[r²SCAN] RbBe2P3O10 [C2/c], at 600 K: phonon frequency below which 50% of the heat is carried for a grain size of 100 nm = 100 cm-1, phonon frequency below which 90% of the heat is carried for a grain size of 100 nm = 496 cm-1